formula, symmetry, case, theory, remark, result
the reaction SiFI* → SiF* + I* on Si-terminated C49-TiSi2(021) (axes a < c < b), -, -, optB88-vdW//rev-vdW-DF2, not checked against measurements, reaction energy with each species adsorbed separately -0.64 eV
ZnInGaO4, "R3m, #160", "lithium interstitial (Li_i), ordered cell, q = +1, no phonon-electron scattering, n_def = 1e20 cm⁻³, isotropic average", PBEsol (partly with r²SCAN force constants) + T-matrix and Boltzmann transport, "the same calculation in r2SCAN missed its lab check on dopants that give free carriers; the defect's scattering is probably a little low; the real, disordered material conducts heat much less well; probably a little high, from the phonon mesh", decrease in the lattice contribution to the thermal conductivity at 300 K 12 %; thermal resistivity increment ΔW (300 K) 5.8 m K/kW
Ru, "P6_3/mmc, #194", F interstitial at the (10-12) coherent twin boundary, PBEsol on r²SCAN geometries, not checked against measurements, "ΔE_seg, most favourable site in the fault, negative values favouring segregation -2.058 eV"
amorphous oxide with a metal composition of In:Ga:Zn = 2:1:1, -, "O atom (bonded to 2 In and 2 Zn; 2.51 Å from the defect) at an O vacancy holding two H (charge +2; as one H on metal and a hydroxyl; the missing O was bonded to 1 In, 1 Ga and 2 Zn; nearest metals In at 1.8 Å, Zn at 2.0 Å, Zn at 2.2 Å, Ga at 2.4 Å and Zn at 3.6 Å)", r2SCAN, such values missed their lab check; a learned potential made the glass, ¹⁷O quadrupolar coupling constant C_Q -2.42 MHz; EFG asymmetry parameter η 0.03
(101) surface of α-cristobalite SiO2 with a single-silanol density of 4.9 nm⁻², -, "C atom (in C6H21HfN3O4Ta; bonded to 3 H and N; one of 6 alike) of the adsorbed product of the step Ta-O-H* + Hf(NMe2)4 → Ta-O-Hf(NMe2)3* + HNMe2 (earlier: TaCl5 binds at O-H and loses Cl as HCl, then H2O replaces the grafted group's Cl with OH, releasing HCl (four times)), surface coverage 0.61 nm⁻²", HSE06 ΔSCF on r²SCAN+rVV10 geometries, not checked against measurements; the product may have lower forms, C 1s binding energy shift relative to C bonded to 3 H and one N in gas-phase TDMAH -0.38 eV
(2×1) oxygen-covered Mo(110) surface (½ ML in threefold sites), -, "reaction Hf(NMe2)4 → Hf(NMe2)3* + NMe2* (Hf(NMe2)4 = tetrakis(dimethylamido)hafnium), 1.12 nm² supercell", rev-vdW-DF2//r²SCAN+rVV10, "r2SCAN+rVV10 missed its lab check on barriers; from a constrained structure, not a true saddle; the adsorbed molecule has a nearly broken bond", energy barrier with respect to the adsorbed state 3.07 eV
isolated neutral Sn–Ta diatomic system, -, "lowest state found, impact parameter b = 0, vs. Ecm", scalar-relativistic r²SCAN, not checked against measurements, distance of closest approach at 300 eV 0.982 angstrom; distance of closest approach at 1000 eV 0.737 angstrom; distance of closest approach at 3000 eV 0.543 angstrom
gas-phase dissociative ionization e⁻ + Mo(NtBu)2(NMe2)2 → Mo(NtBu)2(NMe2)⁺ + NMe2 + 2 e⁻, -, -, ωB97M-V//ωB97X-D3(BJ), not checked against measurements, thermochemical onset at 0 K 9.56 eV